Simulation summary

1. double perovskite caesium silver indium bromide in Fm-3m: HSEsol energy of formation -1.30 eV per atom
2. Li3As in P63/mmc: SCAN energy of formation -0.81 eV per atom [observed: formation enthalpy -340 kJ/mol]
3. orthorhombic NbZrSi2 in Pbam: r2SCAN meta-GGA energy of formation -0.65 eV per atom
4. rhombohedral diboron trioxide in R-3c: r2SCAN meta-GGA energy of formation -2.51 eV per atom [observed: B2O3 (hexagonal, P3121): formation enthalpy -1272.8 kJ/mol (298 K)]
5. ScRh3O6 in P21/c: r2SCAN meta-GGA energy of formation -1.62 eV per atom
6. orthorhombic SnBiGeO5 in Pnn2: r²SCAN+rVV10 energy of formation -1.64 eV per atom
7. tetragonal InMnAs in P4/nmm: r2SCAN meta-GGA energy of formation -0.21 eV per atom
8. orthorhombic YSm2LiTe5 in Immm: r2SCAN meta-GGA energy of formation -1.41 eV per atom
9. monoclinic CoCO3F in P2/m: r²SCAN+U+rVV10 energy of formation -1.43 eV per atom
10. tetragonal V4Mn5Mg7O16 in P4mm: r²SCAN+U energy of formation -2.46 eV per atom
11. CoS in P63mc: r2SCAN meta-GGA energy of formation -0.49 eV per atom [observed: CoS (α): formation enthalpy -19.3 kcal/mol (298 K, precipitated)]
12. monoclinic MoCoSrN3 in C2/m: r2SCAN meta-GGA energy of formation -0.50 eV per atom
13. monoclinic Mo2WO7 in P21/c: r²SCAN+rVV10 energy of formation -2.21 eV per atom
14. hexagonal Co2SrGeO6 in P63/m: r2SCAN meta-GGA energy of formation -1.95 eV per atom
15. orthorhombic Pt5NiSr3 in Imma, non-spin-polarized: r2SCAN meta-GGA energy of formation -0.74 eV per atom
16. W3Te4 in R-3, no spin: r²SCAN+rVV10 energy of formation -0.06 eV per atom